RPBE//rev-vdW-DF2 run on reaction Ru(PhEt)(chd)* → Ru(cyclo[CH2CHCHCHCHCH])(PhEt)* + H* on Ru(0001) precovered with 5.0 H per nm², 1.59 nm² cell, PhEt: ethylbenzene, chd: 1,3-cyclohexadiene (remark: the search may have missed a lower arrangement of the layer) finished: transition-state destabilisation relative to the clean surface, both energies referenced to the gas (positive = less stable) = 0.36 eV